Compound  Space group  Functional  Result
Li6B4O9  #14  hybrid DFT (HSE06)  calculated Eg (direct) 6.90 eV; bandgap calculated with spin–orbit coupling (SOC) 6.87 eV
Ta9VO25  #82  GW (G0W0 from r²SCAN)  calculated Eg (direct) 4.62 eV; quasiparticle weight at the valence band maximum 0.74; Z factor at the conduction band edge 0.77; bandgap calculated with spin–orbit coupling (SOC) 4.40 eV; calculated direct gap Eg,dir with spin-orbit coupling included 4.61 eV
Sr3Nb2VO9  P-3m1  hybrid DFT (HSE06)  calculated Eg (direct) 1.26 eV
AgMgF6  #2  hybrid DFT (HSE06)  calculated Eg (direct) 2.10 eV